r²SCAN gives trigonal NiCuSb2 (11-20) (P-3m1) (8.1-Å-thick slab) a mean NN distance of 2.512 angstrom, a slab thickness between the outermost nuclei of 6.091 angstrom and a shortest interatomic distance of 2.472 angstrom.
GGA-PBEsol predicts that the (110) surface of YCu (Pm-3m) (4.8 Å film) has a mean NN distance of 2.721 angstrom, a slab thickness between the outermost nuclei of 2.565 angstrom and a shortest interatomic distance of 2.721 angstrom.
GGA-PBEsol gives the (10-10) surface of La2Pd4CdPb (P-3m1) (8.1 Å film) a mean NN distance of 2.764 angstrom, a slab thickness between the outermost nuclei of 6.270 angstrom and a shortest interatomic distance of 2.665 angstrom.
GGA-PBEsol predicts that tetragonal Hf2TaC3 (001) (I4/mmm) (6.8-Å-thick slab) has a mean NN distance of 2.219 angstrom, a slab thickness between the outermost nuclei of 4.516 angstrom and a shortest interatomic distance of 2.180 angstrom.
r²SCAN gives orthorhombic Ag2PdO2 (010) (Immm) (9.1-Å-thick slab) a mean NN distance of 2.143 angstrom, a slab thickness between the outermost nuclei of 6.891 angstrom and a shortest interatomic distance of 2.038 angstrom.
rev-vdW-DF2 gives a sheet of Ge2SSe (Pm) (1 layer) a mean NN distance of 2.468 angstrom, a distance between the outermost atomic planes of 2.502 angstrom, an a of 3.836 angstrom and a unit-cell edge length b of 4.266 angstrom.
GGA-PBE predicts that orthorhombic ordered TiGa0.5Al0.5 (110) (Pmmm) (4.6-Å-thick slab) has a mean NN distance of 2.751 angstrom, a slab thickness between the outermost nuclei of 2.472 angstrom and a shortest interatomic distance of 2.693 angstrom.
GGA-PBE gives trigonal NiCuIn (11-20) (P3m1) (8.7-Å-thick slab) a mean NN distance of 2.564 angstrom, a slab thickness between the outermost nuclei of 7.432 angstrom and a shortest interatomic distance of 2.483 angstrom.
rev-vdW-DF2 predicts that a 2D form of hexagonal BN (P-6m2) (2L) has a mean NN distance of 1.449 angstrom, a distance between the outermost atomic planes of 3.286 angstrom and a mean interlayer distance of 3.285 angstrom.
GGA-PBEsol gives B1 CsCl (001) (6.9-Å-thick slab) a mean NN distance of 3.359 angstrom, a slab thickness between the outermost nuclei of 3.407 angstrom and a shortest interatomic distance of 3.359 angstrom.
rev-vdW-DF2 gives a 2D form of 3R graphite (C) (4L) a mean NN distance of 1.423 angstrom, a distance between the outermost atomic planes of 9.987 angstrom and a mean interlayer distance of 3.329 angstrom.
GGA-PBE predicts that rhombohedral InGaAsSb (11-20) (R3m) (6.6-Å-thick slab) has a mean NN distance of 2.579 angstrom, a slab thickness between the outermost nuclei of 4.932 angstrom and a shortest interatomic distance of 2.451 angstrom.
PBE+D3(BJ) predicts that a 2D form of monoclinic WMoSTe3 (Cm) (number of layers: 1) has a mean NN distance of 2.565 angstrom, a distance between the outermost atomic planes of 3.778 angstrom, an a of 3.411 angstrom and a unit-cell edge length b of 5.896 angstrom.
GGA-PBE predicts that wurtzite ZnO (11-20) (6.6-Å-thick slab) has a mean NN distance of 1.927 angstrom, a slab thickness between the outermost nuclei of 4.955 angstrom and a shortest interatomic distance of 1.887 angstrom.
GGA-PBEsol predicts that the (11-20) surface of In2Al3As5 (R3m) (6.2 Å film) has a mean NN distance of 2.483 angstrom, a slab thickness between the outermost nuclei of 4.849 angstrom and a shortest interatomic distance of 2.428 angstrom.
rVV10 gives a sheet of ZrPtSb2Br2 (Pm) (2 layers) (remark: doubtful: the cells may differ in a second way, such as a distortion that only some of them made, so their differences needn't come from the stated change) a mean NN distance of 2.722 angstrom, a distance between the outermost atomic planes of 12.68 angstrom and a mean interlayer distance of 7.733 angstrom.
GGA-PBEsol gives the (11-20) surface of MgIn2TiN4 (P-6m2) (5.3 Å film) a mean NN distance of 2.007 angstrom, a slab thickness between the outermost nuclei of 3.926 angstrom and a shortest interatomic distance of 1.806 angstrom.
PBE+D3(BJ) gives a sheet of CuSnO2 (P4mm) (3 layers) a mean NN distance of 2.025 angstrom, a distance between the outermost atomic planes of 10.20 angstrom and a mean interlayer distance of 4.326 angstrom.
PBE+D3(BJ) gives a 2D form of rhombohedral Sc2SeTe2 (R-3m) (3L) a mean NN distance of 2.818 angstrom, a distance between the outermost atomic planes of 26.13 angstrom and a mean interlayer distance of 9.720 angstrom.
GGA-PBE gives the (100) surface of MnP-type ZrTe (Pnma) (3.7 Å film) a mean NN distance of 2.889 angstrom, a slab thickness between the outermost nuclei of 3.431 angstrom and a shortest interatomic distance of 2.889 angstrom.
PBE+D3(BJ) gives a 2D form of 2H-NbS2 (2L) a mean NN distance of 2.467 angstrom, a distance between the outermost atomic planes of 9.129 angstrom and a mean interlayer distance of 5.994 angstrom.
r²SCAN gives monoclinic TaAsP (010) (C2/m) (10.0-Å-thick slab) a mean NN distance of 2.445 angstrom, a slab thickness between the outermost nuclei of 8.520 angstrom and a shortest interatomic distance of 2.194 angstrom.
GGA-PBE gives the (110) surface plane of beta-brass (CuZn) (Pm-3m) (14.7-Å-thick slab) a mean NN distance of 2.555 angstrom, a slab thickness between the outermost nuclei of 12.85 angstrom and a shortest interatomic distance of 2.539 angstrom.
GGA-PBEsol gives bcc Ta (110) (9.3-Å-thick slab) a mean NN distance of 2.757 angstrom, a slab thickness between the outermost nuclei of 6.757 angstrom and a shortest interatomic distance of 2.757 angstrom.
r²SCAN predicts that orthorhombic TiMo (010) (Cmmm) (4.6-Å-thick slab) has a mean NN distance of 2.637 angstrom, a slab thickness between the outermost nuclei of 2.235 angstrom and a shortest interatomic distance of 2.609 angstrom.
GGA-PBEsol gives tetragonal ordered Sc0.5In0.5N (001) (I4_1/amd) (9.1-Å-thick slab) a mean NN distance of 2.209 angstrom, a slab thickness between the outermost nuclei of 6.892 angstrom and a shortest interatomic distance of 2.114 angstrom.
GGA-PBEsol predicts that the (010) surface of Si2GeSn (Cm) (5.1 Å film) has a mean NN distance of 2.536 angstrom, a slab thickness between the outermost nuclei of 3.387 angstrom and a shortest interatomic distance of 2.424 angstrom.
GGA-PBEsol predicts that tetragonal LiAlO2 (001) (P4_12_12) (14.1-Å-thick slab) has a mean NN distance of 1.776 angstrom, a slab thickness between the outermost nuclei of 12.69 angstrom and a shortest interatomic distance of 1.668 angstrom.
GGA-PBEsol predicts that rhombohedral ordered Mg0.5Zn0.5O (10-10) (R-3m) (3.5-Å-thick slab) has a mean NN distance of 1.982 angstrom, a slab thickness between the outermost nuclei of 2.305 angstrom and a shortest interatomic distance of 1.964 angstrom.
GGA-PBE gives orthorhombic Si2P2O (010) (Cmc2_1) (12.7-Å-thick slab) a mean NN distance of 1.884 angstrom, a slab thickness between the outermost nuclei of 11.20 angstrom and a shortest interatomic distance of 1.667 angstrom.
GGA-PBEsol predicts that monoclinic InGa2Al3As6 (010) (Cm) (12.2-Å-thick slab) has a mean NN distance of 2.462 angstrom, a slab thickness between the outermost nuclei of 10.98 angstrom and a shortest interatomic distance of 2.427 angstrom.
r²SCAN predicts that rhombohedral ordered Mg0.5Cd0.5S (11-20) (R-3m) (15.2-Å-thick slab) has a mean NN distance of 2.557 angstrom, a slab thickness between the outermost nuclei of 13.33 angstrom and a shortest interatomic distance of 2.423 angstrom.